Relaxed structures from a DFT study of interstitial H near the interface of amorphous SiO2 on monolayer MoS2

They can include metastable forms and reference structures, such as a clean host or a free molecule. Learned potentials proposed many of the starting structures, and made any amorphous part.

A periodic cell (H9Mo16O86S32Si41, charge +1), relaxed in HSE06+D3(BJ):
184
Lattice="12.6898 0 0 0 10.9897 0 0 0 22.2049" pbc="T T T"
S 0.764 0.434 1.418
S 3.923 0.438 1.412
S 7.093 0.442 1.398
S 10.286 0.436 1.401
S 2.343 3.186 1.41
S 5.512 3.178 1.402
S 8.694 3.178 1.399
S 11.874 3.178 1.404
S 0.771 5.94 1.414
S 3.922 5.931 1.408
S 7.096 5.928 1.404
S 10.293 5.941 1.425
S 5.513 8.682 1.406
S 8.7 8.69 1.398
S 11.866 8.683 1.424
S 2.357 8.682 1.459
Mo 0.762 2.267 2.949
Mo 3.932 2.27 2.944
Mo 7.105 2.27 2.937
Mo 10.28 2.269 2.939
Mo 5.51 5.01 2.935
Mo 8.691 5.008 2.936
Mo 11.879 5.011 2.939
Mo 7.114 7.768 2.928
Mo 5.515 10.517 2.944
Mo 8.684 10.514 2.927
Mo 2.347 5.015 2.951
Mo 0.754 7.761 2.965
Mo 3.943 7.752 2.955
Mo 10.277 7.778 2.952
Mo 2.349 10.523 2.966
Mo 11.865 10.512 2.954
S 0.758 0.443 4.498
S 7.105 0.44 4.477
S 10.255 0.432 4.461
S 3.938 0.451 4.49
S 2.347 3.182 4.488
S 5.521 3.185 4.479
S 8.693 3.183 4.477
S 11.865 3.187 4.473
S 0.757 5.923 4.494
S 3.939 5.92 4.489
S 7.107 5.931 4.465
S 10.278 5.927 4.471
S 2.352 8.678 4.497
S 5.54 8.671 4.461
S 8.682 8.689 4.474
S 11.857 8.684 4.5
H 4.668 8.96 6.694
O 11.4 1.324 7.009
H 10.704 0.706 7.234
O 4.588 9.776 7.188
O 11.059 3.885 7.714
H 10.207 8.162 7.72
O 9.617 8.929 7.673
H 12.101 6.753 7.75
Si 11.811 2.492 8.04
O 0.747 2.68 7.973
O 11.184 6.561 7.954
O 7.146 9.675 7.989
Si 5.615 9.992 8.414
Si 10.908 5.145 8.727
Si 8.388 8.932 8.719
O 5.398 0.524 8.896
O 3.169 1.978 8.946
O 8.023 7.436 9.2
Si 1.613 2.18 9.262
O 9.391 5.205 9.26
O 5.536 3.03 9.525
Si 4.622 1.718 9.628
O 11.436 2.065 9.575
O 6.692 5.256 9.561
O 5.31 8.975 9.626
O 0.956 0.748 9.729
O 12.031 4.926 9.862
Si 8.094 5.983 9.857
O 8.731 9.751 10.064
O 4.144 5.087 10.328
Si 12.174 0.888 10.418
Si 5.593 4.398 10.367
O 11.204 10.587 10.39
O 1.353 3.258 10.462
O 1.68 5.846 10.497
Si 0.623 4.664 10.797
O 3.564 7.555 10.906
Si 4.505 8.826 10.997
Si 9.705 10.566 11.019
O 9.148 1.104 11.144
Si 3.143 6.042 11.137
O 4.45 1.49 11.221
O 3.531 10.087 11.245
O 8.192 5.925 11.473
O 12.471 1.26 11.97
O 5.904 4.229 11.957
O 10.623 5.826 12.064
Si 3.78 0.389 12.185
O 9.22 3.51 12.226
O 5.579 8.713 12.211
Si 8.666 2 12.402
O 0.224 4.8 12.377
Si 9.214 5.127 12.419
O 7.047 2.016 12.477
O 0.819 9.885 12.548
O 9.722 9.924 12.514
O 2.383 0.983 12.716
O 3.11 5.732 12.735
O 12.598 7.429 12.8
Si 0.859 0.486 12.89
Si 11.945 5.965 12.97
Si 6.115 3.157 13.137
O 4.774 10.897 13.373
Si 0.758 8.592 13.508
Si 5.833 9.674 13.49
O 7.334 10.229 13.549
O 9.146 1.171 13.732
O 4.73 2.629 13.802
O 2.258 8.022 13.774
Si 8.897 10.548 13.77
O 8.937 5.41 13.976
Si 2.795 6.527 14.103
O 0.425 0.708 14.422
O 6.933 3.757 14.415
O 11.463 5.855 14.518
O 5.611 8.831 14.839
O 0.11 9.112 14.914
O 1.632 5.822 15.005
O 4.173 6.607 14.96
Si 9.961 5.879 15.121
O 9.405 9.902 15.15
Si 4.137 2.694 15.309
O 2.888 3.679 15.335
O 9.348 7.297 15.592
Si 0.318 10.576 15.577
O 3.654 1.247 15.824
Si 4.881 7.779 15.803
Si 6.833 3.499 16.005
Si 1.851 4.639 16.089
O 5.269 3.261 16.33
Si 9.272 8.754 16.259
O 10.002 4.855 16.373
O 1.686 10.572 16.428
O 11.814 0.033 16.529
O 7.669 2.172 16.456
O 0.563 3.749 16.553
O 3.766 8.567 16.668
O 7.452 4.721 16.889
O 5.99 7.232 16.878
Si 2.723 0.669 17.003
O 7.889 9 17.1
O 10.512 8.76 17.28
O 2.466 5.261 17.46
O 9.659 0.888 17.643
Si 8.936 4.68 17.562
O 1.933 1.851 17.764
Si 11.224 0.64 17.888
Si 8.428 1.888 17.867
Si 0.661 2.849 17.92
Si 6.703 8.253 17.922
Si 3.9 9.272 18.115
O 3.658 10.868 18.057
O 12.018 2.003 18.25
O 9.064 3.3 18.376
O 9.253 5.868 18.614
O 0.026 8.271 18.645
O 5.484 9.128 18.557
Si 11.237 8.908 18.703
H 6.721 0.731 18.773
O 7.41 1.355 19
Si 2.123 5.057 19.044
O 1.005 3.868 19.132
O 2.776 8.608 19.061
O 11.348 10.489 19.052
O 7.48 7.639 19.233
Si 8.957 7.109 19.546
Si 1.351 8.001 19.564
H 3.947 3.925 19.656
O 1.524 6.404 19.677
O 10.202 8.102 19.723
O 3.455 4.711 19.891
O 0.944 8.684 20.96
O 8.774 6.471 21.138
H 7.923 6.333 21.621
H 1.61 8.756 21.652
H 9.522 6.317 21.79

A periodic cell (H9Mo16O86S32Si41, net moment 1 μB), relaxed in HSE06+D3(BJ):
184
Lattice="12.6898 0 0 0 10.9897 0 0 0 22.2049" pbc="T T T"
H 11.226 6.13 0.368
S 10.417 5.635 1.362
S 0.788 0.08 1.522
S 3.949 0.082 1.527
S 7.111 0.081 1.523
S 10.296 0.074 1.509
S 2.375 2.831 1.521
S 5.542 2.826 1.544
S 8.698 2.825 1.541
S 11.886 2.807 1.498
S 7.125 5.549 1.549
S 0.82 5.584 1.511
S 3.96 5.567 1.535
S 5.534 8.316 1.528
S 8.697 8.334 1.506
S 11.898 8.341 1.515
S 2.385 8.323 1.556
Mo 0.784 1.913 3.049
Mo 10.3 1.904 3.046
Mo 11.905 4.663 3.006
Mo 7.135 7.401 3.049
Mo 10.305 7.416 3.014
Mo 8.704 10.146 3.046
Mo 3.95 1.911 3.065
Mo 7.122 1.894 3.078
Mo 8.661 4.614 3.135
Mo 2.372 4.657 3.067
Mo 5.527 4.655 3.085
Mo 0.781 7.407 3.061
Mo 3.957 7.393 3.074
Mo 2.367 10.162 3.071
Mo 5.532 10.153 3.064
Mo 11.885 10.156 3.053
S 10.303 5.57 4.537
S 0.772 0.088 4.598
S 3.949 0.089 4.601
S 7.123 0.06 4.603
S 10.286 0.067 4.571
S 2.359 2.823 4.6
S 5.533 2.815 4.614
S 8.715 2.78 4.632
S 11.886 2.846 4.552
S 0.762 5.568 4.588
S 3.941 5.568 4.619
S 7.102 5.584 4.632
S 2.362 8.322 4.605
S 5.554 8.31 4.582
S 8.721 8.311 4.573
S 11.869 8.316 4.584
H 4.894 8.865 6.717
O 11.186 1.371 7.072
H 11.809 6.659 7.158
O 4.612 9.573 7.301
H 10.78 0.579 7.427
O 10.996 3.958 7.66
H 10.221 8.3 7.688
O 9.679 9.103 7.72
O 11.063 6.63 7.761
O 0.656 2.73 7.896
Si 11.718 2.558 8.016
O 7.188 9.832 7.982
Si 5.648 10.084 8.421
Si 10.856 5.257 8.62
O 5.302 0.645 8.7
Si 8.411 9.062 8.716
O 3.115 2.129 8.857
O 8.014 7.551 9.127
Si 1.56 2.318 9.188
O 9.362 5.314 9.218
O 5.518 3.117 9.448
Si 4.573 1.821 9.508
O 6.651 5.374 9.488
O 11.406 2.213 9.587
O 0.932 0.897 9.728
O 12.011 5.127 9.741
Si 8.06 6.097 9.79
O 5.494 9.264 9.799
O 8.737 9.833 10.095
O 1.312 3.443 10.345
Si 5.562 4.49 10.285
O 4.088 5.129 10.259
Si 12.154 1.043 10.426
O 1.674 6.029 10.424
O 11.197 10.732 10.399
Si 0.595 4.855 10.685
O 3.692 7.631 10.727
Si 3.152 6.169 11.045
Si 4.541 8.934 11.034
Si 9.697 10.689 11.027
O 9.126 1.223 11.125
O 4.413 1.529 11.091
O 3.48 10.124 11.284
O 8.144 6.044 11.407
O 5.885 4.341 11.873
O 12.457 1.438 11.967
O 10.581 5.962 11.988
Si 3.757 0.487 12.126
O 9.181 3.643 12.19
O 0.197 4.975 12.268
O 5.499 8.76 12.333
O 7.014 2.135 12.423
Si 8.633 2.13 12.372
Si 9.175 5.265 12.363
O 0.768 10.046 12.503
O 9.72 10.068 12.528
O 2.375 1.116 12.661
O 3.123 5.922 12.654
O 12.542 7.591 12.742
Si 0.849 0.64 12.865
Si 11.906 6.115 12.89
Si 6.09 3.289 13.072
O 4.78 0.071 13.313
Si 0.711 8.746 13.454
Si 5.798 9.816 13.526
O 7.313 10.336 13.531
O 9.1 1.314 13.711
O 4.698 2.769 13.722
O 2.217 8.181 13.694
Si 8.869 10.686 13.773
O 8.904 5.578 13.912
Si 2.788 6.7 14.029
O 6.905 3.903 14.339
O 0.435 0.857 14.4
O 11.438 5.975 14.437
O 1.628 5.969 14.915
O 4.158 6.806 14.896
O 5.541 9.076 14.926
O 0.081 9.261 14.868
Si 9.939 6.028 15.06
Si 4.11 2.833 15.234
O 2.856 3.811 15.244
O 9.376 10.065 15.156
O 9.363 7.462 15.521
Si 0.304 10.718 15.549
O 3.635 1.386 15.755
Si 4.836 7.94 15.82
Si 6.807 3.665 15.937
Si 1.835 4.786 16.004
O 5.238 3.42 16.246
O 9.961 4.997 16.3
Si 9.265 8.89 16.252
O 7.64 2.343 16.395
O 1.681 10.698 16.382
O 11.808 0.196 16.494
O 0.545 3.906 16.479
O 3.688 8.656 16.704
O 7.413 4.898 16.802
Si 2.712 0.809 16.945
O 5.953 7.374 16.866
O 7.873 9.115 17.075
O 10.53 8.918 17.235
O 2.467 5.408 17.365
Si 8.892 4.891 17.507
O 9.645 1.097 17.563
O 1.914 2 17.68
Si 11.197 0.808 17.845
Si 8.407 2.083 17.81
Si 0.649 3.006 17.849
Si 6.691 8.378 17.925
O 3.649 0.033 18
Si 3.871 9.424 18.118
O 12.008 2.168 18.198
O 9.007 3.505 18.322
O 9.202 6.115 18.484
O 5.461 9.285 18.519
O 12.683 8.49 18.696
Si 11.17 9.07 18.706
H 6.824 0.792 18.764
O 7.396 1.538 18.944
Si 2.125 5.223 18.953
O 11.28 10.67 19.015
O 1.016 4.026 19.051
O 2.739 8.826 19.098
O 7.434 7.784 19.231
H 3.972 4.118 19.565
O 1.516 6.567 19.571
Si 8.907 7.21 19.632
Si 1.324 8.167 19.578
O 10.129 8.286 19.684
O 3.462 4.893 19.796
O 0.96 8.734 21.038
O 8.858 6.561 21.101
H 8.063 6.119 21.407
H 1.621 8.663 21.735

A periodic cell (H9Mo16O86S32Si41, charge -1), relaxed in HSE06+D3(BJ):
184
Lattice="12.6898 0 0 0 10.9897 0 0 0 22.2049" pbc="T T T"
H 11.464 6.298 0.404
S 10.525 5.74 1.27
S 0.822 0.159 1.526
S 3.989 0.16 1.535
S 7.154 0.159 1.534
S 10.327 0.151 1.524
S 2.415 2.907 1.528
S 11.908 2.881 1.511
S 4.013 5.64 1.544
S 0.867 5.662 1.51
S 5.58 8.381 1.541
S 8.726 8.389 1.512
S 11.94 8.419 1.515
S 5.587 2.902 1.567
S 8.739 2.944 1.583
S 7.21 5.6 1.588
S 2.426 8.402 1.553
Mo 11.933 4.762 2.994
Mo 10.357 7.462 2.996
Mo 0.82 1.991 3.053
Mo 3.987 1.986 3.078
Mo 7.161 1.965 3.103
Mo 10.32 1.976 3.07
Mo 2.416 4.735 3.072
Mo 5.57 4.729 3.107
Mo 0.825 7.485 3.058
Mo 3.992 7.469 3.078
Mo 7.166 7.457 3.073
Mo 2.404 10.238 3.073
Mo 5.571 10.226 3.07
Mo 8.74 10.208 3.052
Mo 11.925 10.23 3.062
Mo 8.708 4.691 3.23
S 7.161 0.118 4.612
S 10.315 0.126 4.575
S 0.811 0.166 4.601
S 3.985 0.159 4.607
S 2.392 2.901 4.606
S 5.566 2.885 4.632
S 11.921 2.93 4.553
S 0.8 5.646 4.582
S 3.975 5.647 4.628
S 10.372 5.66 4.565
S 2.397 8.399 4.607
S 5.585 8.385 4.589
S 8.766 8.368 4.572
S 11.906 8.382 4.577
S 8.751 2.828 4.673
S 7.122 5.665 4.673
H 4.94 8.92 6.628
H 10.985 6.34 6.713
H 10.501 0.993 6.835
O 11.372 1.243 7.144
O 4.613 9.445 7.368
O 10.919 3.88 7.68
O 11.001 6.523 7.667
H 10.242 8.224 7.701
O 9.67 9.006 7.717
O 0.661 2.742 7.908
Si 11.731 2.528 8.018
O 7.198 9.796 8
Si 5.656 10.042 8.427
Si 10.805 5.209 8.602
O 5.295 0.613 8.664
Si 8.421 9.008 8.719
O 3.118 2.129 8.863
Si 1.564 2.326 9.192
O 7.993 7.512 9.167
O 9.332 5.248 9.275
Si 4.573 1.776 9.492
O 5.527 3.067 9.467
O 6.615 5.348 9.505
O 11.423 2.221 9.607
O 0.95 0.905 9.747
O 11.987 5.153 9.709
Si 8.032 6.055 9.814
O 5.517 9.298 9.854
O 8.766 9.786 10.094
O 1.308 3.464 10.338
Si 5.536 4.447 10.29
O 4.048 5.055 10.267
Si 12.162 1.038 10.425
O 1.659 6.046 10.419
O 11.216 10.72 10.421
Si 0.571 4.871 10.651
O 3.749 7.571 10.699
Si 3.143 6.138 11.032
Si 4.55 8.893 11.049
Si 9.711 10.659 11.02
O 9.117 1.188 11.122
O 4.408 1.449 11.07
O 3.453 10.047 11.324
O 8.101 6.002 11.436
O 5.858 4.307 11.881
O 12.463 1.432 11.974
O 10.547 5.949 11.991
Si 3.749 0.432 12.123
O 9.172 3.61 12.196
O 0.172 4.977 12.238
O 7.004 2.103 12.418
Si 8.625 2.096 12.366
Si 9.152 5.231 12.371
O 5.489 8.705 12.362
O 0.752 10.03 12.505
O 9.725 10.042 12.527
O 3.107 5.909 12.647
O 2.379 1.081 12.666
O 12.508 7.583 12.742
Si 0.846 0.623 12.864
Si 11.881 6.102 12.878
Si 6.078 3.252 13.07
O 4.783 0.037 13.31
Si 0.689 8.729 13.452
Si 5.797 9.781 13.533
O 7.313 10.296 13.526
O 9.087 1.283 13.709
O 4.688 2.729 13.722
O 2.191 8.157 13.694
Si 8.868 10.654 13.767
O 8.895 5.533 13.927
Si 2.775 6.681 14.025
O 6.894 3.866 14.336
O 0.437 0.839 14.402
O 11.43 5.944 14.43
O 1.626 5.944 14.921
O 4.148 6.796 14.887
O 5.539 9.063 14.944
O 0.062 9.245 14.868
Si 9.935 5.997 15.064
Si 4.099 2.802 15.232
O 2.844 3.78 15.237
O 9.371 10.037 15.153
O 9.364 7.435 15.513
Si 0.292 10.699 15.548
O 3.622 1.357 15.755
Si 4.826 7.92 15.824
Si 6.796 3.638 15.935
Si 1.834 4.759 16.008
O 5.226 3.395 16.24
Si 9.264 8.862 16.249
O 9.961 4.975 16.31
O 7.625 2.316 16.399
O 1.668 10.669 16.384
O 11.796 0.184 16.488
O 0.538 3.884 16.479
O 3.675 8.632 16.706
O 7.408 4.874 16.788
Si 2.699 0.782 16.945
O 5.94 7.347 16.868
O 7.87 9.081 17.068
O 10.533 8.897 17.226
O 2.471 5.368 17.369
Si 8.88 4.873 17.51
O 9.633 1.077 17.558
O 1.897 1.972 17.675
Si 11.183 0.788 17.843
Si 8.394 2.06 17.814
Si 0.637 2.983 17.849
Si 6.684 8.353 17.924
O 3.639 0.011 17.999
Si 3.862 9.402 18.119
O 11.993 2.149 18.193
O 8.992 3.484 18.32
O 9.178 6.103 18.477
O 5.455 9.27 18.506
O 12.676 8.476 18.697
Si 11.161 9.046 18.707
H 6.846 0.741 18.798
O 7.389 1.514 18.949
Si 2.118 5.193 18.96
O 11.266 10.649 19.008
O 1.009 3.997 19.052
O 2.732 8.807 19.097
O 7.417 7.768 19.234
O 1.51 6.55 19.54
Si 8.887 7.187 19.644
Si 1.317 8.148 19.585
O 10.109 8.266 19.668
H 3.813 3.985 19.811
O 3.444 4.866 19.816
O 0.956 8.709 21.038
O 8.854 6.534 21.097
H 8.07 6.173 21.517
H 1.589 8.63 21.763

A periodic cell (H8Mo16O86S32Si41), relaxed in r2SCAN+rVV10:
183
Lattice="12.6898 0 0 0 10.9897 0 0 0 22.2049" pbc="T T T"
S 5.628 2.744 1.505
S 8.801 2.738 1.503
S 11.973 2.743 1.501
S 2.452 2.75 1.506
S 0.871 5.497 1.509
S 4.039 5.489 1.512
S 7.211 5.483 1.511
S 10.389 5.49 1.506
S 2.462 8.237 1.541
S 5.626 8.237 1.51
S 8.803 8.245 1.509
S 11.963 8.233 1.519
S 0.865 10.986 1.512
S 4.035 10.987 1.507
S 7.208 10.985 1.505
S 10.386 10.979 1.503
Mo 0.87 1.829 3.062
Mo 4.04 1.832 3.058
Mo 7.215 1.827 3.062
Mo 10.386 1.823 3.06
Mo 2.454 4.576 3.07
Mo 5.625 4.571 3.067
Mo 8.804 4.568 3.061
Mo 11.973 4.578 3.058
Mo 0.863 7.321 3.075
Mo 4.047 7.315 3.073
Mo 7.221 7.32 3.059
Mo 10.38 7.319 3.068
Mo 2.454 10.08 3.075
Mo 5.623 10.075 3.065
Mo 8.794 10.067 3.062
Mo 11.969 10.068 3.068
S 0.862 0.003 4.629
S 4.04 0.013 4.619
S 2.455 2.742 4.622
S 5.627 2.74 4.621
S 8.804 2.738 4.621
S 11.974 2.752 4.601
S 0.862 5.488 4.629
S 4.043 5.485 4.629
S 7.219 5.487 4.617
S 10.383 5.484 4.616
S 2.456 8.241 4.629
S 5.639 8.233 4.611
S 8.794 8.235 4.623
S 11.964 8.236 4.631
S 7.21 10.988 4.621
S 10.374 10.977 4.606
H 4.862 8.752 6.844
O 11.118 1.371 7.117
H 11.796 6.71 7.207
O 4.606 9.53 7.35
H 10.783 0.549 7.492
O 10.965 3.97 7.654
H 10.231 8.364 7.694
O 9.697 9.175 7.746
O 11.014 6.652 7.766
O 0.622 2.739 7.903
Si 11.68 2.57 8.034
O 7.191 9.873 7.995
Si 5.648 10.098 8.444
Si 10.821 5.27 8.62
O 5.267 0.661 8.672
Si 8.413 9.093 8.726
O 3.09 2.154 8.845
O 8.012 7.567 9.082
Si 1.537 2.342 9.195
O 9.325 5.31 9.22
O 5.503 3.136 9.422
Si 4.552 1.841 9.491
O 6.605 5.42 9.465
O 11.381 2.256 9.616
O 11.984 5.146 9.737
O 0.911 0.925 9.755
Si 8.027 6.121 9.773
O 5.531 9.318 9.854
O 8.723 9.819 10.135
O 4.039 5.129 10.236
O 1.301 3.476 10.35
Si 5.527 4.514 10.259
Si 12.129 1.077 10.448
O 1.638 6.072 10.423
O 11.182 10.755 10.402
Si 0.57 4.884 10.687
O 3.694 7.649 10.672
Si 3.129 6.199 11.022
Si 4.524 8.952 11.045
Si 9.686 10.703 11.046
O 9.102 1.236 11.124
O 4.399 1.551 11.077
O 3.453 10.142 11.28
O 8.106 6.085 11.392
O 5.859 4.37 11.848
O 12.421 1.481 11.992
O 10.551 5.987 11.978
Si 3.736 0.512 12.118
O 9.131 3.671 12.168
O 0.171 4.998 12.272
Si 9.136 5.295 12.348
O 6.967 2.142 12.391
Si 8.591 2.152 12.361
O 5.436 8.748 12.375
O 0.73 10.085 12.493
O 2.354 1.153 12.648
O 3.117 5.969 12.637
O 9.729 10.103 12.557
O 12.523 7.617 12.731
Si 0.827 0.677 12.873
Si 11.876 6.143 12.889
Si 6.047 3.304 13.041
O 4.762 0.098 13.309
Si 0.685 8.78 13.444
Si 5.77 9.832 13.539
O 7.293 10.34 13.506
O 9.049 1.351 13.715
O 4.644 2.792 13.68
O 2.206 8.237 13.672
Si 8.842 10.717 13.785
O 8.859 5.607 13.899
Si 2.769 6.75 14.013
O 6.866 3.911 14.312
O 0.439 0.885 14.418
O 11.398 6.011 14.436
O 1.586 6.024 14.88
O 4.13 6.847 14.902
O 0.049 9.285 14.864
O 5.526 9.122 14.96
Si 9.892 6.057 15.053
Si 4.046 2.857 15.193
O 2.801 3.852 15.196
O 9.333 10.108 15.18
O 9.311 7.492 15.516
Si 0.263 10.74 15.56
O 3.551 1.408 15.702
Si 4.804 7.978 15.841
Si 6.753 3.683 15.914
Si 1.788 4.832 15.968
O 5.177 3.434 16.212
O 9.909 5.013 16.286
Si 9.23 8.918 16.264
O 7.587 2.363 16.385
O 0.491 3.957 16.444
O 1.619 10.714 16.433
O 11.741 0.227 16.472
O 3.647 8.698 16.716
O 7.351 4.926 16.774
Si 2.662 0.852 16.933
O 5.913 7.406 16.896
O 7.846 9.145 17.103
O 10.512 8.934 17.231
O 2.432 5.451 17.328
Si 8.829 4.927 17.49
O 9.59 1.129 17.57
O 1.875 2.063 17.655
Si 11.148 0.844 17.834
Si 8.347 2.114 17.81
Si 0.597 3.06 17.82
O 3.633 0.101 17.981
Si 6.655 8.415 17.953
Si 3.84 9.488 18.121
O 11.961 2.211 18.171
O 8.937 3.545 18.321
O 9.138 6.174 18.442
O 5.429 9.343 18.529
O 12.655 8.525 18.703
Si 11.138 9.102 18.709
H 6.761 0.818 18.758
O 7.329 1.571 18.941
Si 2.096 5.262 18.921
O 0.959 4.089 19.018
O 11.246 10.707 19.007
O 2.705 8.911 19.113
O 7.386 7.824 19.269
H 3.933 4.115 19.493
O 1.53 6.617 19.557
Si 8.87 7.239 19.632
Si 1.303 8.215 19.583
O 10.088 8.323 19.685
O 3.435 4.894 19.751
O 8.846 6.552 21.086
O 0.927 8.765 21.051
H 8.07 6.057 21.364
H 1.6 8.703 21.741
